Calculated properties

Calculations on an O atom (bonded to 2 Ga and 1 Zn; 3.38 Å from the defect) at an O vacancy holding one H (charge +1; as H on metal; the missing O was bonded to 3 In; nearest metals In at 2.0 Å, In at 2.2 Å, In at 2.3 Å, Ga at 3.2 Å and Zn at 3.6 Å) in InGaZnO4 in a low-density amorphous state at 4.75 g/cm³ with HSE06 on r2SCAN geometries (remark: such values missed their lab check; a learned potential made the glass) yield a ¹⁷O C_Q of 5.85 MHz.